| compound | space group | functional | formation energy [eV per atom] |
|---|---|---|---|
| LiScCuAl | F-43m, No. 216 | rev-vdW-DF2 | -0.38 |
| ordered CuIn0.5Al0.5SSe | C2, No. 5 | HSE | -0.75 |